DFT results

At the VASP (PBE) level, the negatively charged NV center in cubic SiC with one side C atom and strain components of +2%, +2% and 0% shows a zero-field splitting D of 1360 MHz, a rhombic splitting E of 527 MHz and a contact coupling a of ¹³C at C1 of 40.3 MHz.